{"formula": "In6P5As", "sg": "Pmm2", "xc": "PET-OMat-S (machine-learned potential)", "ΔEf [eV per atom]": -0.23}
{"formula": "Ge2MnSe4", "case": "2D slab", "xc": "DFT (LDA)", "ΔEf [eV per atom]": -0.24}